Computed values

derived from the RPA on the volume (on PBEsol's orbitals) run on Ba2(BO3)Br [P-3m1] finished: density (RPA) = 4.74 g/cc
derived from the RPA on the volume (on PBEsol's orbitals) run on SrHgCdF6 [P-6] finished: density (RPA) = 7.34 g/cc